formula; space group; system; functional; remark; result
a-HfO₂ slab with 6.7 surface OH per nm²; -; "reaction [C4H10O3P]H* + HfCl4 → [C4H10O3P]HfCl3* + HCl at a full inhibitor layer of butylphosphonic acid (bound by BuPO3H2 + OH* → PC4H10O3* + H2O; 3.3 per nm²), A = 1.19 nm², P = 10 Pa"; transition-state theory on ωB97M-V//r²SCAN+rVV10; "not checked against measurements; an unconfirmed saddle; one patch of a glass that a learned potential made; the separated products may be too high; with estimated vibrations"; "log10 of the net rate per site in s⁻¹, ignoring competing reactions (150 °C) 4.1; log10 of the net rate per site in s⁻¹, ignoring competing reactions (250 °C) 4.1; log10 of the net rate per site in s⁻¹, ignoring competing reactions (350 °C) 4.1"
magnesium- and titanium-codoped wurtzite AlN, with 25% and 25% of cation sites occupied, respectively; -; zero stress, one Al₂₄Mg₁₂Ti₁₂N₄₈ special quasirandom structure (SQS); r²SCAN+rVV10; -; "volume per cation site 22.64 Å³; c/a ratio 1.551; mean internal parameter u 0.3900"
bare TiN(100) surface; -; "reaction IiPr → C9H15N2* + H* (by C-H scission, on the surface's metal atoms; IiPr = 1,3-diisopropylimidazol-2-ylidene), A = 1.16 nm², P = 10 Pa"; transition-state theory on optB88-vdW//r²SCAN+rVV10; "r2SCAN+rVV10 missed its lab check on sticking probabilities; assumes that the H is carried off; crowded by its periodic images"; "log10 of the net rate per site in s⁻¹, ignoring competing reactions (150 °C) -6.3; log10 of the net rate per site in s⁻¹, ignoring competing reactions (250 °C) -2.8; log10 of the net rate per site in s⁻¹, ignoring competing reactions (350 °C) -0.6; log10 of the net rate per site in s⁻¹, ignoring competing reactions (450 °C) -0.4"
CsCl-type RuAl(110) with one adsorbed Cl atom per cell; -; 101 Å² surface cell; r2SCAN; -; "mean Al-Cl bond length between added atoms and the substrate 2.43 Å; mean Ru-Cl bond length between added atoms and the substrate 2.46 Å"
dissociation of adsorbed cyclo[C(CH₂CH₃)(SiH)CHCHCHCH] into adsorbed EtCp and SiH on the Si-terminated IrSi(011) surface (lattice parameters b < a < c); -; -; optB88-vdW//rev-vdW-DF2; "the same calculation in rev-vdW-DF2 missed its lab check; no saddle, as the path falls straight to the products"; energy of the proposed path's top above the adsorbed reactant 0.58 eV
*CH₂C(O)CHCCHCH → *CH₂C(O)CHCCHC + *H over Rh(111); -; -; harmonic transition-state theory on rev-vdW-DF2; this method missed its lab check on barriers; "log10 of the forward rate constant in s⁻¹ (200 °C) 8.6; log10 of the forward rate constant in s⁻¹ (300 °C) 9.3; log10 of the forward rate constant in s⁻¹ (400 °C) 9.9; log10 of the backward rate constant in s⁻¹ (300 °C, per site at unit coverages) 8.8"
Ta4N5; I4/m; silver-on-nitrogen substitution, the lowest of the inequivalent sites; RPBE on r²SCAN geometries; not checked against measurements; solution energy (against bulk Ag and N2) 4.54 eV
third transition state in the aqueous cleavage of the Si-O bond of Si(OH)3-OSi(OH)3 (a cluster model of SiO2) by HF with acetic acid; -; "3 further explicit waters, etchant at 1 mol/L, its parts already together, associative path; at this point: Si-O breaks"; B3LYP-D4/C-PCM; -; "Si-O distance (bond to the leaving group) 2.253 Å; magnitude of the imaginary frequency 127 cm-1"
reaction Ta(N(CH3)2)* → Ta* + N(CH3)2* on N-terminated ε-TaN(10-11); -; -; RPBE//rev-vdW-DF2; -; activation barrier from the adsorbed reactant 1.33 eV
fluorite-type cobalt disilicide; Fm3̄m, #225; ruthenium incorporated on the cobalt sublattice (Ru_Co); PBEsol; not checked against measurements; "relaxation volume 7.0 Å³; slope of the formation energy with tensile biaxial strain in the (001) plane -66 meV/%; slope of the formation energy with tensile strain under uniaxial stress along [100] -21 meV/%"
Ir (iridium); Fm3̄m, #225; (310) surface, 15.8 Å slab, with a stepped cut in a cell of 7.19 × 7.19 Å at 115°, for the Ir atom 1.09 Å below the outermost atom; r2SCAN; -; "Bader charge -0.01 e; shortest Ir-Ir distance 2.632 Å"
rock-salt Ga₀.₇₅Sc₀.₂₅N doped with 8.33 at.% In (cation basis); -; zero stress, one Ga₃₂Sc₁₂In₄N₄₈ special quasirandom structure (SQS); HSE06 on r²SCAN+rVV10 geometries; the same calculation in r2SCAN+rVV10 missed its lab check; energy relative to the wurtzite phase 521.9 meV per formula unit
polar orthorhombic (Pca21) HfO₂ with Mg on 3.12% of the cation sites and compensating vacancies on 1.56% of the O sites; -; (111)-oriented film at +3% epitaxial strain, biaxial, one Hf₃₁MgO₆₃ special quasirandom structure, uniform switching through the t-phase; LDA; "not checked against measurements; the tetragonal structure is no minimum here, so the path may pass by others"; "switching barrier 31.8 meV per formula unit; energy of the reversed state relative to the start, with the dopants left in place 4.1 meV per formula unit; spontaneous polarization (half the charge switched along c) 44.1 μC/cm²"
the coincidence interface of Rh(111) with O-terminated α-quartz SiO2(0001); -; matched at 13:4 surface cells, rotated by 13.9°, SiO2 strained by -1.5% and -1.5%; PBEsol; "the same calculation in r2SCAN missed its lab check; an idealized interface; the bare oxygen-rich face may have a lower form; the clean interface may be only metastable"; work of adhesion 3.47 J/m²
a-InGaZnO₄ at a low density of 5.24 g/cm³; -; "O atom (bonded to 1 In and 2 Ga; 2.70 Å from the defect) at interstitial H (charge +1; as a hydroxyl; nearest metals Ga at 2.5 Å, Zn at 2.7 Å, In at 2.9 Å, Ga at 3.0 Å and In at 3.0 Å)"; r2SCAN; "such values missed their lab check; a learned potential made the glass"; "quadrupole coupling C_Q of ¹⁷O 5.76 MHz; field-gradient asymmetry η 0.44"
Si–N bond cleavage by F⁻ in the silicon nitride cluster model Si(NH₂)₂F-NHSiH₃ in aqueous solution; -; explicit solvation by 2 further H2O, 1 mol dm⁻³ etchant, by an associative mechanism; ωB97M-V/SMD//B3LYP-D4; this method missed its lab check; "Gibbs energy of the reactant complex relative to the separated reactants (25 °C) 24.4 kJ/mol; Gibbs energy of the first transition state relative to the separated reactants (Si-O forms and H transfer, 25 °C) 71.4 kJ/mol; Gibbs energy of the first intermediate relative to the separated reactants (adduct, 25 °C) 38.0 kJ/mol; Gibbs energy of the second transition state relative to the separated reactants (2 H transfers, 25 °C) 48.6 kJ/mol; Gibbs energy of the second intermediate relative to the separated reactants (adduct, 25 °C) -10.3 kJ/mol; Gibbs energy of the third transition state relative to the separated reactants (Si-F forms, 25 °C) 52.9 kJ/mol"
V_O near the Al₂O₃/Al₀.₂₅Ga₀.₇₅N(0001) interface; -; interface 2, Al₀.₂₅Ga₀.₇₅N (0001̄) (N face)/amorphous Al₂O₃, d = 1.1 Å into the Al₂O₃, site bonded to 3 Al atoms; r2SCAN; "one site in one model; a metastable level in HSE06; the glass itself may hold the carrier; the defect moves or rebonds away from this site; the same calculation in HSE06 missed its lab check"; transition level above valence band of Al0.25Ga0.75N (+1/0) 0.97 eV
amorphous GaZnO_x (Ga/Zn = 1/1); -; "Ga atom (neighbours O at 1.78, 1.86, 1.90 and 1.91 Å; nearest metal Ga at 2.76 Å; 4.15 Å from the defect) at an O vacancy (charge +1; the missing O was bonded to 1 Ga and 3 Zn; nearest metals Zn at 1.9 Å, Zn at 1.9 Å, Ga at 2.0 Å, Zn at 2.1 Å and Zn at 3.7 Å)"; r2SCAN; "a learned potential made the glass; this form is never the stable one in HSE06"; "net s spin on the atom (in its PAW sphere) 0.007 electrons; net p spin on the atom (in its PAW sphere) 0.007 electrons; net d spin on the atom (in its PAW sphere) 0.001 electrons"
near-interface H interstitial at Al₂O₃ on GaN(0001); -; depth 5.1 Å in GaN from interface 2 (N-polar (0001̄) GaN/Al₂O₃), q = +1: bonded to 1 N, q = -1: bonded to 3 Ga; HSE06; one site in one model; "net spin moment (charge state +1) 0.00 μB; length of the H atom's shortest bond, to N (charge state +1) 1.005 Å; intrinsic atomic orbital (IAO) charge of the H atom (charge state +1) 0.25 e"
a-Al₂O₃ slab with 7.2 surface OH per nm²; -; "reaction C11H19O2* + H* → Hthd at a full inhibitor layer of 2,2,6,6-tetramethyl-3,5-heptanedione (enol) (bound by Hthd + OH* → C11H19O2* + H2O; 1.8 per nm²), supercell area of 1.11 nm²"; transition-state theory on optB88-vdW//r²SCAN+rVV10; "r2SCAN+rVV10 missed its lab check on layers' densities and losses; one patch of a glass that a learned potential made; the slab has a lower form"; "Arrhenius activation energy of desorption of the gaseous product (250 °C) 1.76 eV; log10 of the rate constant of desorption of the gaseous product in s⁻¹ (250 °C) 1.5"
polar orthorhombic (Pca21) ZrO₂ with Ti on 9.38% of the cation sites; -; zero external stress, single Zr₂₉Ti₃O₆₄ SQS cell, lowest-lying free (unconstrained) switching path found, 32-f.u. cell; PBEsol; not checked against measurements; switching barrier 20.6 meV per formula unit
polar orthorhombic (Pca21) ZrO2 with Sr on 3.12% of the cation sites and compensating vacancies on 1.56% of the O sites; -; clamped to the polar phase's (001) plane at -1% biaxial strain, in its own lowest orientation, one quasi-random Zr31SrO63 cell; r²SCAN+rVV10; -; "mean Bader charge of Sr 1.59 e; mean Bader charge of Zr 2.68 e; mean Bader charge of O -1.35 e"
H-covered Si(100)-p(2×1) with all dimers doubly occupied (one H per dimer Si); -; "O atom (in C7H7O; bonded to C, and to Si of the surface) of reacted benzaldehyde (turned into C7H7O (with H from the slab, on Si)), adsorbate coverage of 0.85 per nm²"; PBEsol ΔSCF on r²SCAN+rVV10 geometries; "its lab check passed, but had no case like this; other products may be lower"; core-level O 1s binding energy (from the vacuum level of the adsorbate-free surface, calibrated to one measured line) 536.37 eV
La-substituted Hf site in an a-HfO₂ stack with W(110) electrodes on both sides and 6.2 more O per square nanometre; -; 2.7 Å from the electrode surface plane at interface 1, coordinated by 7 O, 8.8×10¹³ cm⁻²; HSE06; "one site in one model; includes a wider rearrangement of the stack; a hybrid's energy for a metal is a doubtful reference; not checked against measurements"; formation energy at the electrode's Fermi level (against double hcp La and hcp Hf) -0.18 eV
amorphous 2:1:1 indium-gallium-zinc oxide; -; "O atom (bonded to 2 In, 1 Ga and 1 Zn; 3.01 Å from the defect) at an O vacancy holding one H (charge -1; as H on metal; the missing O was bonded to 1 Ga and 2 Zn; nearest metals Zn at 1.6 Å, Ga at 1.6 Å, Zn at 2.2 Å, Zn at 2.6 Å and In at 3.3 Å)"; HSE06 on r²SCAN geometries; "such values missed their lab check; a learned potential made the glass; the structure isn't a minimum in HSE06; it may ionize in a larger cell; metals trap two of the electrons, and in HSE06 such forms are almost never as stable as charge +1"; quadrupole coupling C_Q of ¹⁷O 2.81 MHz
4H-silicon carbide; -; carbon vacancy paired with a carbon vacancy (V_C–V_C), both on k sites of C, spin moment 0 μB in charge state 0 and 1 μB in charge state -1; HISS; "from an extrapolated curve; such barriers missed their lab check, and real ones can be far lower"; classical capture barrier from the configuration-coordinate curves (electron capture at charge 0) 0.13 eV
bare Cu₂O(111) surface; -; "surface Cu atom (bonded to O, and to Cl of the adsorbate; 0.6 Å below the adsorbate-free surface's top heavy atom) beside reacted HCl (split into Cl (on Cu) and H (on O)), adsorbate coverage of 0.81 per nm²"; PBEsol ΔSCF on r²SCAN+rVV10 geometries; "its lab check passed, but had no case like this; another termination may be more stable; the surface is metastable, as it has a lower form; includes a rearrangement of the slab; its calibration, in a metal, may not carry over; other products may be lower; less sure for a transition metal in a compound"; core-level Cu 2p3/2 binding energy (from the vacuum level of the adsorbate-free surface, calibrated to one measured line) 937.63 eV
BH₂* on Ru(101̄5); -; -; RPBE//rev-vdW-DF2; the same calculation in rev-vdW-DF2 missed its lab check; formation energy (against BH3(g) and H2(g)) -2.20 eV
Si vacancy with added 2 H near the interface of HfO2/SiO2 on Si0.75Ge0.25(001) strained to Si; -; 3.1 Å deep in Si₀.₇₅Ge₀.₂₅, from interface 1 at its top (001) face bordering SiO₂; HISS; "one site in one model; the defect moves or rebonds away from this site; an unsure charge correction; not checked against measurements"; "binding energy (positive if bound) relative to 2 free H atoms (Fermi level at the VBM of Si0.75Ge0.25) 5.53 eV; binding energy (positive if bound) relative to 2 free H atoms (Fermi level at mid-gap of Si0.75Ge0.25) 3.19 eV; binding energy (positive if bound) relative to 2 free H atoms (Fermi level at the CBM of Si0.75Ge0.25) 1.13 eV"
α-cristobalite SiO2(101) with 4.9 single silanols per nm²; -; "band of the bend of OH bonded to Si (mixed with the Si-O stretch of OH bonded to Si; the higher in wavenumber of 2 such; 4 modes per cell) at the reacting site after the step Hf-O-H* + HfCl4 → Hf-O-HfCl3* + HCl (earlier: HfCl4 binds at O-H and loses Cl as HCl, then H2O replaces the grafted group's Cl with OH, releasing HCl (three times)), 1.6 nm² cell"; PBEsol; "such values missed their lab check in r2SCAN+rVV10; the product may have lower forms"; harmonic wavenumber (intensity-weighted mean) 915 cm-1
Si–N bond scission by N(CH₃)₄⁺/OH⁻ in water for the Si(NH₂)₂(OH)-NHSiH₃ cluster model of silicon nitride; -; reactants plus 3 explicit H2O, preformed etchant complex conc. 1 M, associative mechanism; ωB97M-V/SMD//B3LYP-D4; this method missed its lab check; electronic energy of the product complex relative to the separated reactants -93.1 kJ/mol
*CHCNH₂ → *CCNH₂ + *H over Co(0001); -; -; harmonic transition-state theory on optB88-vdW//rev-vdW-DF2; the same calculation in rev-vdW-DF2 missed its lab check on barriers; "log10 of the forward rate constant in s⁻¹ (200 °C) 4.8; log10 of the forward rate constant in s⁻¹ (300 °C) 6.3; log10 of the forward rate constant in s⁻¹ (400 °C) 7.4; log10 of the backward rate constant in s⁻¹ (300 °C, per site at unit coverages) 7.8; log10 of the reaction probability per collision from the gas (300 °C) 0.0"